Computed values

Te2Se (R3m), neutral vacancy on the selenium sublattice, 48-atom cell by r²SCAN+D3(BJ) -> calculated largest gap near E_F 0.268 eV, calculated E_LUMO − E_HOMO 0.268 eV